molybdomenite (PbSeO3)
functional: rev-vdW-DF2
average electron effective mass: 0.50 m_0

OsSb2 (space group Pnnm), +1% uniaxial strain along [100]
functional: GLLB-SC
average electron effective mass: 0.61 m_0

tin aluminum tantalum oxide (Sn2AlTaO6) (space group P4/mmm)
functional: DFT-PBEsol
remark: doubtful
average electron effective mass: 0.40 m_0

strontium hafnium tin oxide (Sr2HfSnO6) (space group P4/mmm)
functional: DFT-PBE
average electron effective mass: 0.31 m_0

W2Mo2S3Te5 (space group Pm), -1.5% uniaxial strain along [100]
functional: r2SCAN+D3(BJ)
remark: doubtful
average electron effective mass: 0.68 m_0

Y2ScGaN4 (space group R-3m)
functional: DFT (r2SCAN)
average electron effective mass: 0.35 m_0

scandium gallium aluminum nitride (ScGaAlN3) (space group Imm2)
functional: revPBE
average electron effective mass: 0.51 m_0

magnesium cadmium zinc telluride (Mg3CdZn2Te6) (space group P3m1)
functional: r2SCAN+D4
average electron effective mass: 0.14 m_0

barium zirconium tin oxide (Ba2ZrSnO6) (space group P4/mmm)
functional: DFT-PBE
average electron effective mass: 0.31 m_0

barium aluminum tantalum oxide (Ba2AlTaO6) (space group P4/mmm), -2% biaxial strain in the (001) plane
functional: DFT-PBEsol
remark: doubtful
average electron effective mass: 0.40 m_0

scandium lead niobium oxide (ScPb2NbO6) (space group Amm2)
functional: RPBE
remark: doubtful
average electron effective mass: 1.62 m_0

Hf3SiO8 (space group Immm), -2.25% biaxial strain in the (100) plane
functional: LAK
average electron effective mass: 1.01 m_0

InHF2 (space group P4/mmm)
functional: DFT-PBE
average electron effective mass: 0.29 m_0

hafnium zirconium oxide (Hf3ZrO8) (space group P-4m2)
functional: DFT (r2SCAN)
average electron effective mass: 1.07 m_0

GaScB2N4 (space group P-42m)
functional: DFT-PBE
average electron effective mass: 1.09 m_0

Ga4Se3S, 2D form
functional: DFT-PBEsol
average electron effective mass: 0.21 m_0

mercury chloride (HgCl) (space group I4/mmm)
functional: DFT (r2SCAN)
average electron effective mass: 0.60 m_0

Ga3InTeSe3 (space group P3m1)
functional: r2SCAN+rVV10
average electron effective mass: 0.13 m_0

ScGe2TaO6 (space group Fm-3m), at 4.5 GPa
functional: DFT-PBEsol
average electron effective mass: 0.27 m_0

TeI, 2D form
functional: PBE+D3
average electron effective mass: 0.21 m_0

ScAlN2 (space group P2/m)
functional: DFT (r2SCAN)
average electron effective mass: 0.36 m_0

magnesium tin sulfide (MgSnS2) (space group P4mm)
functional: rev-vdW-DF2
average electron effective mass: 0.36 m_0

TiSi3O8 (space group P-4m2), +2% uniaxial strain along [001]
functional: DFT-PBEsol
average electron effective mass: 3.28 m_0

lead bismuth ruthenium oxide (PbBi2RuO6) (space group R32), at 6 GPa
functional: DFT (r2SCAN)
remark: doubtful
average electron effective mass: 4.03 m_0

tantalum oxide (Ta2O5) (space group Cmmm), -1.5% uniaxial strain along [100]
functional: DFT-PBE
remark: doubtful
average electron effective mass: 0.42 m_0

MgB2ZrO6 (space group R-3), -2.25% biaxial strain in the (0001) plane, other dimensions held
functional: GLLB-SC
average electron effective mass: 2.16 m_0

α-NaOH (space group Cmcm), +3% biaxial strain in the (001) plane
functional: PBEsol+D3(BJ)
average electron effective mass: 0.48 m_0

wurtzite-derived MgGeN2, -2.25% biaxial strain in the (001) plane
functional: PBEsol+D3
average electron effective mass: 0.25 m_0

Sr3HfZr2O9 (space group P4/mmm)
functional: mBJ
average electron effective mass: 0.63 m_0

wurtzite ZnSe (space group P63mc)
functional: MS2
average electron effective mass: 0.12 m_0
observed: ZnSe (F-43m): electron mass = 0.16 m_e (298 K, density-of-states)

cadmium zinc chloride (CdZnCl4), 2D form, +2.4% biaxial strain in its plane
functional: DFT (LDA)
average electron effective mass: 0.42 m_0

lanthanum scandium oxide (La3ScO6) (space group Cm)
functional: BLYP+D3(BJ)-ATM
remark: doubtful
average electron effective mass: 3.04 m_0